| formula | space group | case | observed | functional | remark | result |
|---|---|---|---|---|---|---|
| Tl2Na | P6/mmm, no. 191 | - | - | r2SCAN meta-GGA | - | V/N 28.4 Å^3/atom |
| B-Ta2O5 | C2/c | - | Ta2O5 (phase not stated): band gap = 4.0 eV | HSE06 hybrid DFT | - | calculated bandgap 4.77 eV |
| CdAg2Pd | I4/mmm, no. 139 | - | - | DFT (PBEsol) | - | phonon contribution to the resistivity at T = 300 K along the best-conducting axis 2.70 μΩ cm; maximum-to-minimum directional resistivity ratio 1.05; resistivity due to phonon scattering at 77 K, calculated with Ziman's formula 0.54 μΩ cm; phonon-limited (1/ρ)(dρ/dT) at T = 300 K 0.35 % per K; Drude relaxation time at 300 K 27.6 fs; plasma frequency (PBEsol) 7.97 eV |
| TmPb2SbO6 | C2/c, no. 15 | - | - | r2SCAN, harmonic | - | r²SCAN average force constant of antimony 548 N/m |
| ZnBePt2 | P4/mmm, no. 123 | - | - | r2SCAN meta-GGA | - | crystallographic density D_x 15.10 g cm⁻³; energy relative to the most stable decomposition products 3 meV atom⁻¹; cohesive energy of the solid 4.86 eV atom⁻¹; DOS at the Fermi level 0.20 per eV per atom |
| CaMgRhH6 | F-43m | - | - | r2SCAN meta-GGA | - | crystallographic density D_x 3.50 g cm⁻³; cohesive energy of the solid 3.02 eV atom⁻¹; DOS at the Fermi level 0.204 per eV per atom |
| CuBe2BS4 | I-4 | - | - | HSE06 hybrid DFT | - | calculated bandgap 3.05 eV |
| LiCaP | P63/mmc | - | - | r2SCAN+rVV10 | - | calculated bandgap 1.49 eV |
| CdHg2Te2I2 | I212121, no. 24 | temperature: 300 | - | Boltzmann equation in PET-MAD, on a structure that the potential relaxed and DFT didn't | - | relative weight of the Wigner coherence term in κ_lat at 300 K (BTE with an ML interatomic potential) 33 %; 4ph share of the total scattering rate of heat-carrying phonons at 300 K (phonon BTE with an ML potential) 24 %; phonon mean free path at which the normalized cumulative κ_L reaches 0.5 (BTE with an MLFF, T = 300 K) 14.7 nm |
| SrSb4 | Im-3m, no. 229 | - | - | r2SCAN+rVV10 | - | minimum plasma frequency over polarization directions 6.79 eV; flat-surface absorptance averaged over the solar spectrum 11 %; localized surface plasmon resonance quality factor −ε_1/ε_2 at 532 nm 3.15; reflectivity at 532 nm 86 %; daylight transmittance at a film thickness of 10 nm 41 %; polarised reflectance contrast ΔR at 532 nm 0 points |
| TlAg2Y | Fm-3m, no. 225 | - | - | r2SCAN meta-GGA | - | crystallographic density D_x 9.84 g cm⁻³; cohesive energy of the solid 3.25 eV atom⁻¹; DOS at the Fermi level 0.31 per eV per atom |
| ZnCdLi | Pnma, no. 62 | - | - | r2SCAN meta-GGA | - | crystallographic density D_x 6.11 g cm⁻³; cohesive energy of the solid 1.54 eV atom⁻¹; DOS at the Fermi level 0.261 per eV per atom |
| Au2Mo | P6/mmm, no. 191 | - | - | r2SCAN meta-GGA | - | highest magnetic moment on any atom 1.79 Bohr magnetons; J_s 0.00 T; magnitude of the spin polarisation P at the Fermi energy 0.0 %; ferromagnetic stabilization energy relative to the lowest competing magnetic order -99 meV per magnetic atom |
| CdNa2S2 | P-3m1, no. 164 | - | - | r2SCAN meta-GGA | - | formation energy -0.99 eV atom⁻¹ |
| In6MgCa | Fm-3m, no. 225 | - | - | DFT (PBEsol) | - | V/N 24.4 Å^3/atom |
| AlScLi2 | I4/mmm, no. 139 | - | - | r2SCAN meta-GGA | - | net magnetization 0.11 μB per atom |
| K2Ti3O7 | Aem2 | - | - | r2SCAN+rVV10 | - | net magnetization 0.00 μB per atom |
| Sr2HfSnO6 | R-3 | - | - | r2SCAN meta-GGA | - | electron DOS mass 0.40 m₀; electron effective mass in the lightest direction 0.39 m₀; m*_e along the heaviest axis 0.41 m₀; energy separation to the next conduction band at the CBM 1.12 eV; density of states effective mass of holes m_dh 9.14 m₀; smallest principal effective mass of holes 2.32 m₀ |
| ordered W0.5Mo0.5Se2 | P-6m2, no. 187 | - | - | r2SCAN with spin-orbit coupling | - | VB-edge spin splitting Δ_v from r2SCAN 350 meV; r²SCAN spin-splitting energy ΔE at the CBM 20 meV; valley splitting Δ_v of the valence band edge at the r²SCAN level 350 meV |
| SrB6O10 | Cm | - | - | r2SCAN meta-GGA | - | optical dielectric constant 2.08 |
| IrYP | P-6m2, no. 187 | - | - | DFT (PBE) | - | formation energy -1.16 eV atom⁻¹ |
| Re2CaO8 | P4/nnc, no. 126 | - | Re2CaO8 (phase not stated): density = 4.94 g/cm³ | HSE06 hybrid DFT | - | calculated minimum direct band gap 5.77 eV; crystallographic density D_x 4.34 g cm⁻³ |
| VRuOsGa | F-43m | - | - | r2SCAN meta-GGA | - | V/N 13.5 Å^3/atom |
| YOBr | P4/nmm, no. 129 | - | - | r2SCAN meta-GGA | - | optical dielectric constant 3.96 |
| SnTlF3 | Amm2, no. 38 | - | - | r2SCAN+rVV10 | - | crystallographic density D_x 6.46 g cm⁻³; energy relative to the most stable decomposition products 52 meV atom⁻¹; cohesive energy of the solid 3.90 eV atom⁻¹ |
| Cu3AlSn | P-6m2 | - | - | r2SCAN meta-GGA | - | minimum over directions of the r2SCAN phonon-limited resistivity ρ at 300 K 5.95 μΩ cm; ratio of the largest to the smallest principal resistivity calculated with r2SCAN 1.2; phonon-limited resistivity at 77 K from the Ziman formula (r2SCAN) 1.11 μΩ cm; phonon-limited temperature coefficient of resistivity α (r2SCAN, 300 K) 0.357 % per K; r2SCAN Drude scattering time τ at 300 K 18.1 fs; plasma energy ħω_p (r2SCAN) 6.55 eV |
| AlPt2Y | Fm-3m, no. 225 | - | - | r2SCAN meta-GGA | - | net magnetization 0.00 μB per atom |
| Ni2YGe2 | I4/mmm, no. 139 | - | - | r2SCAN meta-GGA | - | flat-surface absorptance averaged over the solar spectrum 45 %; localized surface plasmon resonance quality factor −ε_1/ε_2 at 633 nm 0.00; reflectivity at 633 nm 40 %; daylight transmittance at a film thickness of 10 nm 40 %; polarised reflectance contrast ΔR at 633 nm 14 points; ⟨ε_2^inter⟩ (λ = 800–2500 nm) 23.0 |
| PbCdS2 | R-3m | - | - | DFT (PBEsol) | without LO-TO splitting | ω_max(Γ) 251 cm⁻¹ |
| Cd2HgBr6 | C2/m, no. 12 | - | - | r2SCAN+rVV10 with independent particles and HSE06's gap, at 589 nm | - | optical birefringence at λ = 589 nm (provided ħω is below the direct bandgap) 0.035; n at 589 nm (for ħω < direct E_g) 2.14 |
| TaS3 | P21/m | - | - | r2SCAN+rVV10 | - | spin polarization P of the electric current (P < 0 for minority spin) 0.0 %; v_F (rms) 9.32 10⁵ m/s; minimum plasma frequency over all directions 1.31 eV; ρλ product 19.4 10⁻¹⁶ Ω m²; ρλ along the best axis 9.2 10⁻¹⁶ Ω m²; ρ × λ (worst-case axis) 127.1 10⁻¹⁶ Ω m² |
| GaMgCaP2 | R-3m, no. 166 | - | - | r2SCAN+rVV10 with independent particles and r2SCAN+rVV10's gap, where absorption reaches 1 per μm | - | photon energy at α = 1 × 10⁴ cm⁻¹ 1.41 eV |